{"compound": "Mn3NpO6F2", "space_group": "No. 12", "method": "r2SCAN+U", "atomic volume [A^3/atom]": 12}
{"compound": "ordered Cs0.5Rb0.5AuO", "space_group": "No. 38", "method": "r2SCAN+rVV10", "ΔHf [eV/atom]": -0.9}
{"compound": "Ca3PdPt6B2", "space_group": "R-3m", "method": "r2SCAN", "ωp [eV]": 3.22, "rms Fermi velocity ⟨v_F²⟩^(1/2) [×10⁵ m/s]": 5.81, "product of resistivity and mean free path [×10⁻¹⁶ Ω m²]": 29.3, "plasma frequency along the direction where it is lowest [eV]": 2.81, "largest principal value of ωp [eV]": 3.91, "product of resistivity and electron mean free path along the most favourable axis [×10⁻¹⁶ Ω m²]": 21.4}
{"compound": "YAu2O4", "space_group": "No. 15", "method": "r2SCAN", "shear modulus [GPa]": 54.0, "Young's modulus [GPa]": 146, "Poisson's ratio": 0.35, "D_calc [g cm⁻³]": 10.1, "bulk modulus [GPa]": 158, "universal anisotropy index A^U": 0.56}